Computed values

[r²SCAN] ScAsTe in P4/nmm, neutral Sc self-interstitial, 24-atom supercell, referenced to the pure elements (remark: doubtful): formation enthalpy = -0.2 eV
[LDA] ScZrTiAl in P4/nmm, neutral Zr vacancy defect, 32-atom supercell, referenced to the pure elements (remark: doubtful: it includes the strain energy of another functional's geometry): formation enthalpy = 2.9 eV
[GGA-PBEsol] Nb2Ni3Si in P63/mmc, neutral Nb vacancy defect, 36-atom supercell, referenced to the pure elements: formation enthalpy = 2.0 eV
[LDA] CuGaCl2I2 in P1, neutral I vacancy defect (site 2 of 2), 36-atom supercell, referenced to the pure elements (remark: doubtful: it includes the strain energy of another functional's geometry): formation enthalpy = 2.7 eV
[r2SCAN+D3(BJ)-ATM+SOC] Ti2NbIn in P4/mmm, neutral Ti vacancy defect, 32-atom supercell, referenced to the pure elements: formation enthalpy = 2.7 eV
[SCAN+rVV10] In2Ga4As5Sb in Pm, neutral Ga-on-As antisite defect (site 3 of 5), 48-atom supercell, referenced to the pure elements (remark: doubtful: it includes the strain energy of another functional's geometry): formation enthalpy = 1.6 eV
[HSE] Ga6AlAsSb6 in R3m, neutral Al-on-Sb antisite (site 5 of 6), 42-atom cell, from the pure elements (remark: doubtful: it includes the strain energy of another functional's geometry): formation enthalpy = 2.1 eV
[r²SCAN] Mg5Sn2 in C2/c, neutral Sn vacancy, 28-atom cell, Mg-rich: formation enthalpy = 1.1 eV
[GGA-PBEsol] MoN in P63/mmc, neutral Mo vacancy (site 2 of 2), 32-atom cell, N-rich: formation enthalpy = -0.9 eV
[r²SCAN] CaPd2SiP in I4mm, neutral Si-on-Pd antisite, 25-atom cell, from the pure elements: formation enthalpy = 1.8 eV
[HSE] TlSbO3 in R-3, neutral Sb self-interstitial, 30-atom supercell, referenced to the pure elements (remark: doubtful: it includes the strain energy of another functional's geometry): formation enthalpy = 3.2 eV
[vdW-DF-cx] Ni6HfGe4 in P-6m2, neutral Ge vacancy defect (6-fold site), 33-atom supercell, referenced to the pure elements (remark: doubtful: it includes the strain energy of another functional's geometry): formation enthalpy = 2.2 eV
[HSE] Y8S7 in I4/mmm, neutral Y vacancy (site 1 of 3), 30-atom cell, S-rich (remark: doubtful: it includes the strain energy of another functional's geometry): formation enthalpy = -2.7 eV
[r²SCAN] Rb2OsF2Cl4 in C2/m, neutral Rb self-interstitial, 36-atom supercell, referenced to the pure elements: formation enthalpy = -0.8 eV
[HSE] SrLa2InN in P4/mmm, neutral N vacancy, 30-atom cell, from the pure elements (remark: doubtful: it includes the strain energy of another functional's geometry): formation enthalpy = 3.0 eV
[r²SCAN] LiFeO3 in R-3, neutral H interstitial, 40-atom cell, from the pure elements: formation enthalpy = -1.1 eV